distrontium cuprate in Immm, selenium atom occupying an oxygen lattice site (SeO) (next to 2 Cu), 1 in 15 by r2SCAN meta-GGA -> ΔE_sub 4.0 eV
Au4In4SnBi3 in Pm by r2SCAN meta-GGA -> isotropic aggregate VS 1.013 km/s, Debye temperature ΘD from the average sound velocity 115.1 K
RuCu2Al3(110) in P4/mmm, 12.8 Å film by GGA-PBEsol -> density of states N(E) averaged over approximately EF ± 0.2 eV 0.316 states/eV per atom
Hf4C2SbAs in P-6m2, Zr substituting for Hf (site 1 of 2), 1 in 16 by r2SCAN meta-GGA -> density of states N(E) averaged over approximately EF ± 0.4 eV 0.416 states/eV per atom
TaCo2Ga in Fm-3m by BEEF-vdW -> density of states N(E) averaged over approximately EF ± 0.4 eV 0.428 states/eV per atom, spin polarization around the Fermi energy 16.65 %, maximum local spin moment 1.007 Bohr magnetons
Pt2Cu5Ge in Pbam, palladium atom occupying a platinum lattice site (PdPt), 1 in 8 by HSE06 hybrid DFT -> density of states N(E) averaged over approximately EF ± 0.4 eV 0.243 states/eV per atom
Mg2Zn3O5 in C2 by GGA-PBEsol -> hole effective mass mh* harmonically averaged over directions 0.852 m_e, GH 41.43 GPa, E_Hill 112.7 GPa, polycrystalline Poisson's ratio ν (Hill average) 0.360, longitudinal sound velocity vl (polycrystalline) 6.434 km/s, isotropic aggregate VS 3.012 km/s
KHgTlTe in F-43m, (110) surface, 5.7 Å film by r2SCAN meta-GGA (remark: doubtful: the cells may differ in a second way, such as a distortion that only some of them made, so their differences needn't come from the stated change) -> IP 3.9 eV
WPt5(100) in Cmmm, 5.8 Å film by WC -> density of states N(E) averaged over approximately EF ± 0.2 eV 1.037 states/eV per atom
Ca3AuAl3Ge2 in P31m by HSE06 hybrid DFT -> density of states N(E) averaged over approximately EF ± 0.4 eV 0.143 states/eV per atom
InGa5As5Sb in Pm, neutral copper interstitial defect (Cu_{i}), 24-atom cell, from the pure elements by SCAN+rVV10 (remark: doubtful: it includes the strain energy of another functional's geometry) -> ΔEf 1.6 eV
Mn4AlSnC2 in P-6m2 by r2SCAN meta-GGA (remark: not the ground state; doubtful; without LO-TO splitting) -> highest Γ-point phonon frequency 577 cm^-1
Pd3Au2In2 in R-3m by r2SCAN meta-GGA -> cell parameter a 4.560 Å, c-axis lattice parameter 20.37 Å
Ir5InGa4(110) in P4/mmm, 8.5 Å film by HSE06 hybrid DFT (remark: doubtful: it includes the strain energy of another functional's geometry) -> specific surface energy 1.7 J/m²
Ca6ZnGa in I4/mmm, neutral vacancy on the zinc sublattice (VZn), 32-atom cell, from the pure elements by r2SCAN meta-GGA -> ΔEf 0.8 eV
B2 NiMn, platinum atom occupying a manganese lattice site (PtMn), 1 in 16 by GGA-PBEsol -> ΔE_sub -0.8 eV